Fe2Co3Sb4 (#8) / PBEsol+DMFT / highest long-lived on-site d-electron moment in the paramagnetic (PM) phase: 2.210 Bohr magnetons / largest unscreened (instantaneous) d-shell local moment: 2.525 Bohr magnetons
CoCrP2 (#11), (001) facet, 5.8-Å-thick slab / PBEsol+DMFT / highest long-lived on-site d-electron moment in the paramagnetic (PM) phase: 1.647 Bohr magnetons / largest unscreened (instantaneous) d-shell local moment: 2.507 Bohr magnetons
Ir2CoZn (#8) / PBEsol+DMFT / highest long-lived on-site d-electron moment in the paramagnetic (PM) phase: 0.873 Bohr magnetons / largest unscreened (instantaneous) d-shell local moment: 1.613 Bohr magnetons
Mg2HfTiP4 (#2) / PBEsol+DMFT / highest long-lived on-site d-electron moment in the paramagnetic (PM) phase: 0.042 Bohr magnetons / largest unscreened (instantaneous) d-shell local moment: 1.501 Bohr magnetons / mass enhancement m*/m: 1.078
Ta4W3Mo4 (#12), (100) facet, 14.3-Å-thick slab / PBEsol+DMFT / highest long-lived on-site d-electron moment in the paramagnetic (PM) phase: 0.078 Bohr magnetons / largest unscreened (instantaneous) d-shell local moment: 1.746 Bohr magnetons / mass enhancement m*/m: 1.032
LaNiSnSi (#63) / PBEsol+DMFT / highest long-lived on-site d-electron moment in the paramagnetic (PM) phase: 0.046 Bohr magnetons / largest unscreened (instantaneous) d-shell local moment: 0.984 Bohr magnetons / mass enhancement m*/m: 1.095
D022 VPt3, Ir at the vanadium position, doped with 12.5% iridium / PBEsol+DMFT / highest long-lived on-site d-electron moment in the paramagnetic (PM) phase: 0.744 Bohr magnetons / largest unscreened (instantaneous) d-shell local moment: 2.010 Bohr magnetons
V6AuSi (#200), neutral antisite Si on the Au sublattice, 32-atom simulation cell / PBEsol+DMFT / highest long-lived on-site d-electron moment in the paramagnetic (PM) phase: 0.414 Bohr magnetons / largest unscreened (instantaneous) d-shell local moment: 1.933 Bohr magnetons
MnAsSe (P21/c) / PBEsol+DMFT / highest long-lived on-site d-electron moment in the paramagnetic (PM) phase: 1.015 Bohr magnetons / largest unscreened (instantaneous) d-shell local moment: 2.094 Bohr magnetons / mass enhancement m*/m: 2.116
Sc2NiAl (#123), (110) facet, 4.5-Å-thick slab / PBEsol+DMFT / highest long-lived on-site d-electron moment in the paramagnetic (PM) phase: 0.049 Bohr magnetons / largest unscreened (instantaneous) d-shell local moment: 1.028 Bohr magnetons / mass enhancement m*/m: 1.031
NbSnS2Se2 (P-3m1) / PBEsol+DMFT / highest long-lived on-site d-electron moment in the paramagnetic (PM) phase: 0.200 Bohr magnetons / largest unscreened (instantaneous) d-shell local moment: 1.711 Bohr magnetons
inverse Heusler Fe2CoAl, (110) facet, 6.0-Å-thick slab / PBEsol+DMFT / highest long-lived on-site d-electron moment in the paramagnetic (PM) phase: 2.335 Bohr magnetons / largest unscreened (instantaneous) d-shell local moment: 2.632 Bohr magnetons
ZrNb2Al (#123), neutral Zr vacancy, 32-atom simulation cell / PBEsol+DMFT / highest long-lived on-site d-electron moment in the paramagnetic (PM) phase: 0.155 Bohr magnetons / largest unscreened (instantaneous) d-shell local moment: 1.753 Bohr magnetons
HfNb2MoC4 (#12), (010) facet, 4.7-Å-thick slab / PBEsol+DMFT / highest long-lived on-site d-electron moment in the paramagnetic (PM) phase: 0.157 Bohr magnetons / largest unscreened (instantaneous) d-shell local moment: 1.738 Bohr magnetons / mass enhancement m*/m: 1.085
Ni5AsSe2 (#69) / PBEsol+DMFT / highest long-lived on-site d-electron moment in the paramagnetic (PM) phase: 0.112 Bohr magnetons / largest unscreened (instantaneous) d-shell local moment: 1.020 Bohr magnetons / mass enhancement m*/m: 1.421
Ta2VFe3 (#166), neutral antisite Ta on the vanadium sublattice, 24-atom simulation cell / PBEsol+DMFT / highest long-lived on-site d-electron moment in the paramagnetic (PM) phase: 0.647 Bohr magnetons / largest unscreened (instantaneous) d-shell local moment: 1.905 Bohr magnetons
Tl2PdBr4 (P4/mmm) / PBEsol+DMFT / highest long-lived on-site d-electron moment in the paramagnetic (PM) phase: 0.000 Bohr magnetons / largest unscreened (instantaneous) d-shell local moment: 0.798 Bohr magnetons
SrLaCoH6 (#216) / PBEsol+DMFT / highest long-lived on-site d-electron moment in the paramagnetic (PM) phase: 0.562 Bohr magnetons / largest unscreened (instantaneous) d-shell local moment: 1.364 Bohr magnetons / mass enhancement m*/m: 1.725
Nb4N5 (I4/m), (110) surface, 4.8 Å film / PBEsol+DMFT / highest long-lived on-site d-electron moment in the paramagnetic (PM) phase: 0.060 Bohr magnetons / largest unscreened (instantaneous) d-shell local moment: 1.582 Bohr magnetons / mass enhancement m*/m: 1.085
SrMoGeO5 (#15) / PBEsol+DMFT / highest long-lived on-site d-electron moment in the paramagnetic (PM) phase: 1.605 Bohr magnetons / largest unscreened (instantaneous) d-shell local moment: 2.106 Bohr magnetons
RhPt2Ge4 (#12), (010) facet, 5.0-Å-thick slab / PBEsol+DMFT / highest long-lived on-site d-electron moment in the paramagnetic (PM) phase: 0.060 Bohr magnetons / largest unscreened (instantaneous) d-shell local moment: 1.160 Bohr magnetons / mass enhancement m*/m: 1.026
Ba4NiO6 (#167) / PBEsol+DMFT / highest long-lived on-site d-electron moment in the paramagnetic (PM) phase: 0.047 Bohr magnetons / largest unscreened (instantaneous) d-shell local moment: 1.198 Bohr magnetons
CoPd2Pt2Ni4 (#44) / PBEsol+DMFT / highest long-lived on-site d-electron moment in the paramagnetic (PM) phase: 1.657 Bohr magnetons / largest unscreened (instantaneous) d-shell local moment: 1.922 Bohr magnetons / mass enhancement m*/m: 2.800
SrCaNb2O6 (#121), (100) facet, 5.6-Å-thick slab / PBEsol+DMFT / highest long-lived on-site d-electron moment in the paramagnetic (PM) phase: 0.504 Bohr magnetons / largest unscreened (instantaneous) d-shell local moment: 1.510 Bohr magnetons / mass enhancement m*/m: 1.568
La2MnIr3P4 (#115), neutral P vacancy (site 1 of 3), 30-atom simulation cell / PBEsol+DMFT / highest long-lived on-site d-electron moment in the paramagnetic (PM) phase: 2.744 Bohr magnetons / largest unscreened (instantaneous) d-shell local moment: 3.108 Bohr magnetons
La2NiCuGe2 (#187) / PBEsol+DMFT / highest long-lived on-site d-electron moment in the paramagnetic (PM) phase: 0.083 Bohr magnetons / largest unscreened (instantaneous) d-shell local moment: 1.026 Bohr magnetons / mass enhancement m*/m: 1.127
LaMn2GeSi (I4mm), (100) surface, 8.0 Å film / PBEsol+DMFT / highest long-lived on-site d-electron moment in the paramagnetic (PM) phase: 2.835 Bohr magnetons / largest unscreened (instantaneous) d-shell local moment: 3.141 Bohr magnetons
Hf2Nb4CN5 (P3m1), neutral N-on-C antisite, 48-atom cell / PBEsol+DMFT / highest long-lived on-site d-electron moment in the paramagnetic (PM) phase: 0.055 Bohr magnetons / largest unscreened (instantaneous) d-shell local moment: 1.625 Bohr magnetons
iron monoboride (#63), Sc at the Fe position, 1 out of 12 / PBEsol+DMFT / highest long-lived on-site d-electron moment in the paramagnetic (PM) phase: 1.095 Bohr magnetons / largest unscreened (instantaneous) d-shell local moment: 1.980 Bohr magnetons
SmTiGe (I4/mmm), (100) surface, 4.0 Å film / PBEsol+DMFT / highest long-lived on-site d-electron moment in the paramagnetic (PM) phase: 0.597 Bohr magnetons / largest unscreened (instantaneous) d-shell local moment: 1.729 Bohr magnetons / mass enhancement m*/m: 1.351
NbCoSi (#216) / PBEsol+DMFT / highest long-lived on-site d-electron moment in the paramagnetic (PM) phase: 0.061 Bohr magnetons / largest unscreened (instantaneous) d-shell local moment: 1.714 Bohr magnetons
MgNi2O5 (#20), neutral interstitial Mg, 32-atom simulation cell / PBEsol+DMFT / highest long-lived on-site d-electron moment in the paramagnetic (PM) phase: 1.621 Bohr magnetons / largest unscreened (instantaneous) d-shell local moment: 1.762 Bohr magnetons